amorphous InGaZnO<sub>4</sub> generated with a cooling rate of 3 K/ps, O vacancy holding one H (charge 0; as H on metal; the missing O was bonded to 1 In and 2 Ga; nearest metals Ga at 1.8 Å, Ga at 2.2 Å, In at 2.4 Å, In at 3.2 Å and In at 3.7 Å)
functional: HSE06
remark: not checked against measurements; a learned potential made the glass; a separate and much higher structure than the next lower charge's; it may ionize in a larger cell
energy above the average of the two neighbouring charge states (positive values indicate a form that is never stable): 3.06 eV

amorphous Ga<sub>2</sub>O<sub>3</sub>, O vacancy (charge +1; the missing O was bonded to 3 Ga; nearest metals Ga at 1.5 Å, Ga at 1.8 Å, Ga at 2.3 Å, Ga at 3.2 Å and Ga at 3.3 Å)
functional: HSE06
remark: not checked against measurements; a learned potential made the glass
energy above the average of the two neighbouring charge states (positive values indicate a form that is never stable): 1.46 eV